{"compound": "(112) slab of tetragonal WSi2 with one Ag atom substituted at the W site 3.1 Å below its Si-terminated surface", "method": "rev-vdW-DF2", "remark": "this method missed its lab check on pure metals", "substitution energy (Ag taken from solid Ag, W returned to solid W) [eV]": 2.59, "segregation energy (from the like site 5.1 Å deep, negative if this site is favored) [eV]": -0.52}
{"compound": "Sb_Si in CoSi(100) (Co/Si-terminated, site depth 4.4 Å)", "method": "r2SCAN+rVV10 on rescaled rev-vdW-DF2 geometries", "remark": "the same calculation in rev-vdW-DF2 missed its lab check on pure metals; the slab may have a lower magnetic state; the clean slab may be magnetic", "substitution energy (Sb taken from gaseous SbH3 minus 3/2 H2, Si returned to solid Si) [eV]": 1.54}
{"compound": "Ti_Ru in Ru(0001) (site depth 2.1 Å)", "method": "r2SCAN+rVV10 on rescaled rev-vdW-DF2 geometries", "remark": "the same calculation in rev-vdW-DF2 missed its lab check on pure metals", "substitution energy (Ti taken from solid Ti, Ru returned to solid Ru) [eV]": -1.63, "segregation energy (from the like site 4.2 Å deep, negative if this site is favored) [eV]": -0.59}
{"compound": "I_Si in CoSi2(111) (Si termination, depth 4.5 Å)", "method": "RPBE on rescaled rev-vdW-DF2 geometries", "remark": "the same calculation in rev-vdW-DF2 missed its lab check on pure metals; the thin clean slab is slightly more stable with its upper planes slid", "substitution energy (I taken from gaseous HI minus ½ H2, Si returned to solid Si) [eV]": 3.95, "segregation energy (from the like site 6.1 Å deep, negative if this site is favored) [eV]": 0.00}
{"compound": "Ti in place of one Al atom in the top plane of the Al/Ir-terminated IrAl(110) surface", "method": "r2SCAN+rVV10 on rescaled rev-vdW-DF2 geometries", "remark": "the same calculation in rev-vdW-DF2 missed its lab check on pure metals", "substitution energy (Ti taken from solid Ti, Al returned to solid Al) [eV]": -0.01, "segregation energy (from the like site 4.4 Å deep, negative if this site is favored) [eV]": 0.00}
{"compound": "substitutional Pt at a lattice site 0.7 Å below the stepped Mo(321) surface", "method": "rev-vdW-DF2", "remark": "this method missed its lab check on pure metals", "substitution energy (Pt taken from solid Pt, Mo returned to solid Mo) [eV]": -0.70, "segregation energy (from the like site 4.0 Å deep, negative if this site is favored) [eV]": -0.97}
{"compound": "N in place of one Ti atom in the top plane of the Si/Ti-terminated C54-TiSi2(131) surface", "system": "unit cell with a < b < c, N leaves the site during geometry optimization", "method": "rev-vdW-DF2", "remark": "this method missed its lab check on pure metals; metastable, as the impurity lies lower away from the site", "substitution energy (N taken from gaseous NH3 minus 3/2 H2, Ti returned to solid Ti) [eV]": 1.67, "segregation energy (from the like site 4.6 Å deep, negative if this site is favored) [eV]": -2.55}
{"compound": "Si on W's site in amorphous W2C", "system": "mean over sites", "method": "RPBE on r2SCAN geometries", "remark": "not checked against measurements; a learned potential made the glass", "substitution energy (against bulk Si and bulk W) [eV]": 0.52}
{"compound": "Si-terminated hexagonal MoSi2(10-11) with one Mo atom 4.6 Å below the surface replaced by Ta", "method": "RPBE on rescaled rev-vdW-DF2 geometries", "remark": "the same calculation in rev-vdW-DF2 missed its lab check on pure metals", "substitution energy (Ta taken from solid Ta, Mo returned to solid Mo) [eV]": 0.11}
{"compound": "substitutional Co at a lattice site 0.7 Å below the stepped Ir(211) surface", "method": "BEEF-vdW on rescaled rev-vdW-DF2 geometries", "remark": "the same calculation in rev-vdW-DF2 missed its lab check on pure metals", "substitution energy (Co taken from ferromagnetic solid Co, Ir returned to solid Ir) [eV]": 0.06, "segregation energy (from the like site 4.6 Å deep, negative if this site is favored) [eV]": -0.09}
{"compound": "Ta in place of one Al atom 4.2 Å below the Al/Ni-terminated NiAl(110) surface", "method": "rev-vdW-DF2", "remark": "this method missed its lab check on pure metals", "substitution energy (Ta taken from solid Ta, Al returned to solid Al) [eV]": 1.34}
{"compound": "Al in place of one Ti atom 1.3 Å below the Al-terminated γ-TiAl(110) surface", "system": "(hkl) based on the 4-atom cell", "method": "RPBE on rescaled rev-vdW-DF2 geometries", "remark": "the same calculation in rev-vdW-DF2 missed its lab check on pure metals", "substitution energy (Al taken from solid Al, Ti returned to solid Ti) [eV]": -0.07, "segregation energy (from the like site 4.2 Å deep, negative if this site is favored) [eV]": -0.16}
{"compound": "single Ge-for-Rh substitution 0.5 Å deep in Si-terminated RhSi(011) (MnP prototype)", "system": "axis convention b < a < c, Ge relaxes away from the substitutional site", "method": "RPBE on rescaled rev-vdW-DF2 geometries", "remark": "the same calculation in rev-vdW-DF2 missed its lab check on pure metals; metastable, as the impurity lies lower away from the site", "substitution energy (Ge taken from solid Ge, Rh returned to solid Rh) [eV]": 1.70}
{"compound": "sulfur replacing one silicon atom in the topmost atomic plane of the nickel/silicon-terminated (111) surface of NiSi", "system": "axis convention b < a < c", "method": "RPBE on rescaled rev-vdW-DF2 geometries", "remark": "the same calculation in rev-vdW-DF2 missed its lab check on pure metals", "substitution energy (S taken from gaseous H2S minus H2, Si returned to solid Si) [eV]": -0.21, "segregation energy (from the like site 4.9 Å deep, negative if this site is favored) [eV]": -1.64}
{"compound": "Sn in place of one Si atom in the top plane of the Si-terminated Mo3Si(110) surface", "method": "r2SCAN+rVV10 on rescaled rev-vdW-DF2 geometries", "remark": "the same calculation in rev-vdW-DF2 missed its lab check on pure metals", "substitution energy (Sn taken from solid α-Sn, Si returned to solid Si) [eV]": 0.18, "segregation energy (from the like site 3.2 Å deep, negative if this site is favored) [eV]": -1.56}
{"compound": "Mo_Pd in Pd(111) (site depth 4.5 Å)", "method": "BEEF-vdW on rescaled rev-vdW-DF2 geometries", "remark": "the same calculation in rev-vdW-DF2 missed its lab check on pure metals", "substitution energy (Mo taken from solid Mo, Pd returned to solid Pd) [eV]": -1.01}
{"compound": "Ni_Rh in RhAl(110) (Al/Rh-terminated, site depth 2.3 Å)", "method": "rev-vdW-DF2", "remark": "this method missed its lab check on pure metals", "substitution energy (Ni taken from ferromagnetic solid Ni, Rh returned to solid Rh) [eV]": 0.88, "segregation energy (from the like site 4.3 Å deep, negative if this site is favored) [eV]": -0.20}
{"compound": "Cu in place of one Si atom 3.1 Å below the Ni-terminated δ-Ni2Si(100) surface", "system": "axes b < a < c", "method": "rev-vdW-DF2", "remark": "this method missed its lab check on pure metals; the clean slab may be magnetic", "substitution energy (Cu taken from solid Cu, Si returned to solid Si) [eV]": 1.88}
{"compound": "S in place of one Sc atom 4.9 Å below the Al/Sc-terminated Al3Sc(111) surface", "system": "S relaxes off the site", "method": "r2SCAN+rVV10 on rescaled rev-vdW-DF2 geometries", "remark": "the same calculation in rev-vdW-DF2 missed its lab check on pure metals", "substitution energy (S taken from gaseous H2S minus H2, Sc returned to solid Sc) [eV]": 2.80}
{"compound": "As_Rh in Rh(100) (site depth 1.8 Å)", "method": "BEEF-vdW on rescaled rev-vdW-DF2 geometries", "remark": "the same calculation in rev-vdW-DF2 missed its lab check on pure metals", "substitution energy (As taken from gaseous AsH3 minus 3/2 H2, Rh returned to solid Rh) [eV]": -0.94, "segregation energy (from the like site 3.7 Å deep, negative if this site is favored) [eV]": -0.18}
{"compound": "Br_Si defect in the topmost plane of the Si-terminated (111) surface of NiSi2", "system": "optimized geometry has Br off its nominal site", "method": "RPBE on rescaled rev-vdW-DF2 geometries", "remark": "the same calculation in rev-vdW-DF2 missed its lab check on pure metals; metastable, as the impurity lies lower away from the site", "substitution energy (Br taken from gaseous HBr minus ½ H2, Si returned to solid Si) [eV]": 0.29, "segregation energy (from the like site 4.6 Å deep, negative if this site is favored) [eV]": -3.43}
{"compound": "C_Ti in Ti(0001) (site depth 2.2 Å)", "method": "r2SCAN+rVV10 on rescaled rev-vdW-DF2 geometries", "remark": "the same calculation in rev-vdW-DF2 missed its lab check on pure metals; magnetic, but relaxed without spin; a whole plane shifted sideways, so it may depend on the slab's size; metastable, as a structure with a displaced host atom lies over 1 eV lower", "substitution energy (C taken from gaseous CH4 minus 2 H2, Ti returned to solid Ti) [eV]": 1.96}
{"compound": "C in place of one Ni atom 5.2 Å below the ferromagnetic Ni(100) surface", "system": "C relaxes off the site", "method": "r2SCAN+rVV10 on rescaled rev-vdW-DF2 geometries", "remark": "the same calculation in rev-vdW-DF2 missed its lab check on pure metals", "substitution energy (C taken from gaseous CH4 minus 2 H2, Ni returned to ferromagnetic solid Ni) [eV]": 3.56}
{"compound": "substitutional In atom in the top layer of Nb(110)", "method": "BEEF-vdW on rescaled rev-vdW-DF2 geometries", "remark": "the same calculation in rev-vdW-DF2 missed its lab check on pure metals", "substitution energy (In taken from gaseous InH3 minus 3/2 H2, Nb returned to solid Nb) [eV]": -2.98, "segregation energy (from the like site 4.6 Å deep, negative if this site is favored) [eV]": -0.92}
{"compound": "F in place of one Si atom 1.9 Å below the Si-terminated PtSi(011) surface", "system": "axes b < a < c", "method": "r2SCAN+rVV10 on rescaled rev-vdW-DF2 geometries", "remark": "the same calculation in rev-vdW-DF2 missed its lab check on pure metals; metastable, as a structure with a displaced host atom lies over 1 eV lower", "substitution energy (F taken from gaseous HF minus ½ H2, Si returned to solid Si) [eV]": 2.90, "segregation energy (from the like site 5.1 Å deep, negative if this site is favored) [eV]": 0.65}
{"compound": "substitutional Ir on the Hf site in amorphous Hf41Si11N48", "system": "arithmetic mean over sites", "method": "RPBE on r2SCAN geometries", "remark": "not checked against measurements; a learned potential made the glass", "substitution energy (against bulk Ir and bulk Hf) [eV]": 2.43}
{"compound": "substitutional N atom in the top layer of Cu(111)", "system": "optimized geometry has N off its nominal site", "method": "rev-vdW-DF2", "remark": "this method missed its lab check on pure metals", "substitution energy (N taken from gaseous NH3 minus 3/2 H2, Cu returned to solid Cu) [eV]": 2.79, "segregation energy (from the like site 4.1 Å deep, negative if this site is favored) [eV]": -0.66}
{"compound": "Ge in place of one Si atom 4.1 Å below the Si-terminated NbSi2(10-12) surface", "method": "rev-vdW-DF2", "remark": "this method missed its lab check on pure metals", "substitution energy (Ge taken from solid Ge, Si returned to solid Si) [eV]": 0.39}
{"compound": "Sn_Al defect in the topmost plane of the Al-terminated (110) surface of Al3Ta", "method": "r2SCAN+rVV10 on rescaled rev-vdW-DF2 geometries", "remark": "the same calculation in rev-vdW-DF2 missed its lab check on pure metals", "substitution energy (Sn taken from solid α-Sn, Al returned to solid Al) [eV]": -0.05, "segregation energy (from the like site 5.3 Å deep, negative if this site is favored) [eV]": -1.17}
{"compound": "substitutional Ti atom in the top layer of Ta(110)", "method": "RPBE on rescaled rev-vdW-DF2 geometries", "remark": "the same calculation in rev-vdW-DF2 missed its lab check on pure metals", "substitution energy (Ti taken from solid Ti, Ta returned to solid Ta) [eV]": -0.16, "segregation energy (from the like site 4.6 Å deep, negative if this site is favored) [eV]": -0.32}
{"compound": "Ti_Co in CoAl(110) (Al/Co-terminated, site depth 0.2 Å)", "method": "rev-vdW-DF2", "remark": "this method missed its lab check on pure metals", "substitution energy (Ti taken from solid Ti, Co returned to ferromagnetic solid Co) [eV]": 0.54, "segregation energy (from the like site 4.1 Å deep, negative if this site is favored) [eV]": -1.11}
{"compound": "substitutional Ir on the Ta site in amorphous Ta39Al14N47", "system": "arithmetic mean over sites", "method": "RPBE on r2SCAN geometries", "remark": "not checked against measurements; a learned potential made the glass", "substitution energy (against bulk Ir and bulk Ta) [eV]": 2.08}